DFT results

(100)-oriented NbTiO4 surface in I-4m2, d_slab = 7.8 Å by PBEsol => mean NN distance 1.877 Å, geometric slab thickness excluding atomic radii 6.195 Å, minimum nearest-neighbour distance 1.781 Å
GaS in P-6m2 by GLLB-SC => computed band gap 2.7 eV; vs expt.: GaS (β): band gap 2.5 eV (indirect)